Simulation summary

ZrCl4 adsorbed on hydroxylated α-Al2O3(1-102), with 4.1 terminal OH and 4.1 bridging OH per nm², coverage 0.82 per nm², intact | r2SCAN+rVV10 (remark: a bond of the surface opens) | shortest bond from adsorbate Cl to surface Al 2.29 Å | shortest bond from adsorbate Zr to surface O 2.19 Å | O-H(surf)···Cl hydrogen bond length (shortest, H···Cl) 2.26 Å | maximum adsorption-induced Zr–Cl bond length change 0.300 Å
Cl-terminated Si(100)-(2×1) (one Cl per dimer atom), etch step (*O)2(*SiCl)SiCl + Cl2(g) → (*O)2SiCl2 + *SiCl2 (Cl2 breaking the Si-Si dimer bond; O inserted in two of its back bonds), lateral cell size: 1.18 nm² | HSE06-D3(BJ)//r2SCAN+rVV10 with a ωB97M-V cluster correction (remark: r2SCAN+rVV10 missed its lab check on barriers; a lower path may exist) | E(TS) − E(adsorbed reactants) 1.21 eV | transition-state energy relative to the separated reactants 1.04 eV | Ea (reverse) 4.04 eV | overall activation energy (maximum energy increase from any state to any subsequent state) 1.21 eV
non-crystalline In-Zn oxide of metal composition In:Zn = 2:1, O atom (bonded to 3 In and 1 Zn at 2.04 to 2.30 Å), defect-free quenched configuration #4 | HSE06 on r2SCAN geometries (remark: such values missed their lab check; a learned potential made the glass) | ¹⁷O quadrupole coupling constant (C_Q) 3.26 MHz
a bilayer of GaSe-type GaInS2 (S-Ga-In-S from the bottom) on SnS2 in AbC AbbA stacking, sites lettered from the bottom, anions in capitals, strained to a common lattice | HSE06-D3(BJ) on r2SCAN+rVV10 geometries (remark: not checked against measurements) | change in electrostatic potential from the bottom vacuum to the top vacuum -437.3 mV
OH-terminated amorphous SiO2 (4.1 OH nm⁻²), band of the Si-O stretch of O bonded to Hf and Si (the lower in wavenumber of 2 such; 3 modes per cell) at the reacting site after the step O-H* + (O)2Hf(NEtMe)2* → (O)3Hf(NEtMe)* + HNEtMe (earlier: Hf(NEtMe)4 binds at O-H and loses NEtMe as HNEtMe, then the grafted group loses NEtMe as HNEtMe to another O-H), slab model with a cell area of 1.5 nm² | r2SCAN+rVV10 (remark: not checked against measurements; one small patch, and a learned potential made the glass; the product may have lower forms) | out-of-plane IR intensity per cell 140 km/mol
ZnO (P63mc) with V on 6.25% of the Zn sites (2.6×10²¹ cm⁻³), periodic array of neutral dopants, at the undoped r2SCAN lattice, no spin-orbit coupling | r²SCAN (remark: not checked against measurements; the Fermi level is uncertain) | EF − E_CBM 1.645 eV
Ti2AlC [P63/mmc], Rh dopant on an Al site | r²SCAN (remark: not checked against measurements) | dissolution energy of Rh with elemental bulk Rh and Al as reference states 0.61 eV
GaN (wurtzite), Fe content 4.17% of cation sites, unstressed, disorder represented by a single Ga46Fe2N48 quasirandom cell | LDA (remark: not checked against measurements) | a-axis length 3.153 Å | c lattice parameter 5.141 Å
CH3CCH* dissociation to CH2CCH* + H* on the RuAl(110) surface exposing both Al and Ru | r2SCAN+rVV10//rev-vdW-DF2 (remark: not checked against measurements; the slab's lower magnetic state isn't used) | ΔE of reaction with adsorbates at infinite separation 0.26 eV
CHC adsorbed on Rh(211) with an O precoverage of 19.7 nm⁻², periodic surface cell of 1.07 square nanometres | rev-vdW-DF2 (remark: this method missed its lab check on clean surfaces; the surface itself rearranges; the layer rearranges into a higher form than its reference, and a lower one may exist; an adsorbed state may be short-lived; may include a further rebuilding of the surface) | formation energy relative to CH4(g) and H2(g) 3.54 eV | E_ads − E_ads(clean surface), positive if weaker 2.05 eV
surface reaction CHCHCC(O)CH2CH2CC* + O* ⟶ CCHCC(O)CH2CH2CC* + OH* on the Ir(100) slab | rev-vdW-DF2 | C–H distance in the transition state, breaking bond 1.41 Å | dTS(H-O), forming bond 1.22 Å | magnitude of the imaginary frequency at the transition state in the rigid-slab approximation 1436 cm⁻¹ | q_Bader(ads) at the TS -1.76 e | ZPVE correction to the forward barrier height -0.15 eV
Ni/NiAl(100) adlayer system with atomic Ni on the Al termination, periodic surface cell of 1.0 square nanometres | rev-vdW-DF2 (remark: not checked against measurements; lies above a mixture of thinner and denser layers in rev-vdW-DF2) | average formation energy per adsorbate at a coverage of 14.1 nm⁻², relative to bulk Ni -0.17 eV | average formation energy per adsorbate at a coverage of 16.1 nm⁻², relative to bulk Ni -0.11 eV
ZnEt2 adsorbed on Cu(100), with half a layer of Cl in fourfold hollows (c(2×2)), not dissociated, surface concentration 0.99E14 cm-2 | r2SCAN+rVV10 | nearest nonbonded approach of adsorbate Zn to surface Cl 3.28 Å
oxidation of the Ge–H bond in the SiGe cluster model GeH(SiH3)2–H by H2SO5 in aqueous solution, 3 additional explicit water molecules, 1 M preassociated etchant, single-step oxidation | ωB97M-V/SMD//B3LYP-D4 (remark: this method missed its lab check) | electronic energy of the reactant complex relative to the isolated reactants -16.5 kJ mol⁻¹ | E_elec(PC) rel. to isolated reactants -411.7 kJ mol⁻¹
Al(CH3)2Cl on dmap-precovered (2.2 nm⁻²) Al-terminated θ-CuAl2(001), 1.83 nm² cell, dmap: 1-dimethylamino-2-propoxide | rev-vdW-DF2 (remark: the surface itself rearranges) | maximum Al-C bond length within the adsorbate 1.98 Å | r(Al–Cl) within the adsorbate 2.19 Å
oxygen vacancy in amorphous In–Ti–O (In:Ti = 5:1), mean of 6 O sites each with 3 In nearest neighbours, EF = E_CBM, ½O2 reference | HSE06 (remark: a learned potential made the glass; not checked against measurements; single trapped electrons weren't searched, and may be lower in hybrids; some of its traps are shallow in r2SCAN, and may ionise in a larger cell) | E_f (q = 0) 2.93 eV
the reaction Hf(MeCp)(CH3)* → Hf(MeCp)* + CH3* on Hf/N-terminated HfN(100) | rev-vdW-DF2 | Hf–C distance in the transition state, breaking bond 3.88 Å | magnitude of the imaginary frequency at the transition state in the rigid-slab approximation 95 cm⁻¹ | q_Bader(ads) at the TS -0.34 e | ZPVE correction to the forward barrier height 0.02 eV
Ru(0001) surface with a 1/4 ML p(2×2) oxygen adlayer in hcp hollow sites, C atom (bonded to 3 H and Pt; C-Pt 2.14 Å) of intact adsorbed Pt(MeCp)Me3, coverage 0.99 × 10¹⁴ cm⁻² | r2SCAN ΔSCF on r2SCAN+rVV10 geometries (remark: not checked against measurements; partly dissociated, with a bond stretched by over 18%) | C 1s XPS chemical shift vs. C bonded to 3 H and Pt in gas-phase (MeCp)PtMe3 (adsorbate-free surface work function added) -0.78 eV | initial-state part of the C 1s shift (relative to C bonded to 3 H and Pt in gaseous Pt(MeCp)Me3, after adding the adsorbate-free surface's work function) 1.81 eV | final-state (screening) part of the C 1s shift (relative to C bonded to 3 H and Pt in gaseous Pt(MeCp)Me3, after adding the adsorbate-free surface's work function) -2.59 eV
non-crystalline TiSi2O6, reaction Si-O + H2O → Si-OH + H-O of one molecule with one Si-O bond, mean from a sample of 3 typical bonds | r2SCAN+rVV10 (remark: barely checked against measurements; a learned potential made the glass; probably about 0.2 eV too low, to judge by coupled cluster on molecules; the search is unsure in glasses with a metal; at some sites the attacked bond doesn't fully break; at some sites a higher saddle may lie on the way) | saddle-point energy (isolated molecule + pristine glass taken as zero) 1.06 eV
adsorbed CH2N on the Al-terminated ZrAl3(110) slab in the D0₂₃ structure | rev-vdW-DF2 (remark: this method missed its lab check) | formation energy referenced to gas-phase CH4, NH3 and H2 0.39 eV
cassiterite (SnO2), Ga-H pair (Ga(Sn)–H(i)), Cs geometry, charge q = 0 | HSE06 at r2SCAN's lattice | H–O bond length at the defect 0.977 Å | H...O separation between the hydrogen of the defect and the closest acceptor it points towards 2.169 Å
gaseous SnMe3(NSi2H6), name: (disilylamido)trimethyltin | G0W0@ωB97X-D3(BJ)//ωB97X-D3(BJ) | binding energy of occupied level 1, counted from the highest, with levels of like energy grouped 9.3 eV
amorphous InGaZnO4 (cooled at 3 K/ps), O atom (bonded to 1 In, 1 Ga and 1 Zn; 3.15 Å from the defect) at interstitial H (charge -1; as H on metal; nearest metals In at 1.8 Å, Zn at 2.5 Å, Ga at 2.9 Å, In at 3.1 Å and Ga at 3.1 Å) | r²SCAN (remark: not checked against measurements; a learned potential made the glass; usually not the lowest form at this charge; includes a lasting rearrangement of the glass; without the cell's charged background, about 0.2 eV higher per unit of positive charge; with the core hole its sign may differ) | O 1s BE shift (initial state only) vs. mean O BE of the defect-free film 0.11 eV | initial-state ΔBE(O 1s) vs. the same atom without the defect -0.02 eV
bixbyite Y2O3, Al-Si pair (Al(Y)–Si(Y)), charge 0, spin 1/2, on the Y site with 6 O at a mean 2.28 Å and the Y site with 6 O at a mean 2.28 Å, about C1 symmetry, nucleus: O with 4 Y at 2.22 to 2.30 Å, 4.18 Å from the atom with the most spin | r2SCAN on HSE06 geometries (remark: this charge is never the stable one; in a test radical the isotropic part was over 25% off the all-electron value) | isotropic part of the ¹⁷O hyperfine tensor -16.3 MHz | electron–nuclear dipolar coupling constant T for ¹⁷O (A∥ = A_iso + 2T) -2.99 MHz
polar orthorhombic Hf0.25Zr0.75O2 (space group 29) with a cation-site Si fraction of 6.25%, no applied stress, one quasirandom Zr23Hf7Si2O64 supercell, single-domain homogeneous reversal, Pbcm-mediated, O crossing from one side of the cation planes to the other | r2SCAN+rVV10 (remark: a more distorted form of the stress-free polar phase is lower) | transition-state cell volume normalized per cation site 32.99 Å³ | computed band-gap energy (at the transition state) 4.43 eV
SiO2 on 4H-SiC(1-100), Si atom (bonded to 2 O at 1.66 to 1.73 Å and 1 C at 1.99 Å; 2.7 Å from the defect's centre; 1.4 Å into the amorphous SiO2 from the interface) at interstitial C (charge -1; spin moment 1 μB; 0.9 Å into the 4H-SiC from the interface) in a stack | r2SCAN ΔSCF on HSE06 geometries (remark: atoms' shifts narrowly missed their lab check; one small model of the interface; the mean of any spin-split line; includes a wider rearrangement of the stack; atoms move off their sites; the frozen core made Si's shifts 12% too large in test molecules) | Si 2p CLS vs. the same atom with the defect absent -2.00 eV
monoclinic ZrO2 [P21/c], Ca on Zr's site next to N on O's site, charge +2, spin 1/2, on the O site with 3 Zr at a mean 2.09 Å, about C1 symmetry, nucleus: Zr with 7 O at 2.04 to 2.32 Å, 3.12 Å from the atom with the most spin | HSE06 (remark: the isotropic part is numerically unsure by about 3 MHz; the isotropic part lacks core polarization) | ⁹¹Zr Fermi contact term A_iso -14.5 MHz
amorphous phase of In-Ga-Zn-O with 2:3:1 cation stoichiometry, O atom (bonded to 2 In and 1 Ga; 2.99 Å from the defect) at interstitial H (charge +1; as a hydroxyl; nearest metals Ga at 2.4 Å, In at 2.5 Å, Ga at 2.5 Å, Ga at 2.8 Å and Ga at 3.0 Å) | r²SCAN (remark: such values missed their lab check; a learned potential made the glass; includes a lasting rearrangement of the glass) | ¹⁷O quadrupole coupling constant (C_Q) 6.00 MHz | asymmetry ηQ of the quadrupole coupling tensor 0.66
CoSi2 [Fm-3m], cleavage fracture on a (111) plane decorated with Re_Co substitutional defects, fluorite (C1) structure, 2.05 Re atoms/nm², i.e. 1 per 4 primitive cells of the cleavage plane, no net charge in the cell, fracture between atomic planes separated by 1.53 Å, both surfaces terminated by Si, Re located on the relaxed fracture surface | r²SCAN | E_vac − EF (of the face with Re) 5.03 eV
gaseous AlC8H20NO in the saturated vapor over solid Al2(C6H14NO)2(Me)4 (C6H14NO has SMILES CC(C)N([O-])C(C)C), molecular crystal, space group P-1, Z = 1 in the primitive cell | r2SCAN-D4//rev-vdW-DF2 (remark: the same calculation in rev-vdW-DF2 missed its lab check on differences between like compounds; melting and decomposition are ignored; this method overstates metal-organics' vapor pressures, on average over tenfold; a very soft mode may overstate the entropy and pressure) | mole fraction at T(P_vap = 1 Torr) 2.4e-05
ferroelectric orthorhombic HfO2, La-H pair (La(Hf)–H(i)), charge 0, C1 symmetry, local vibrational mode: the highest of 2, mainly a stretch of O-H | r²SCAN | proportion of the vibrational mode's kinetic energy localised on the hydrogen of the defect 0.94 | fraction of the mode's kinetic energy on one O atom 0.97 Å from the defect H atom 0.06
SiC [F-43m], Si-site V at the 90° C-core Shockley partial, Burgers vector 1/6⟨112⟩, line along ⟨110⟩, glide plane (111), core structure: glide set, with the double-period reconstruction, one defect per 12.3 Å of line | r²SCAN | shortest interatomic distance from V in the bulk crystal (charge state +1) 1.92 Å | Lowdin charge of V, bulk defect in charge state +1 1.18 e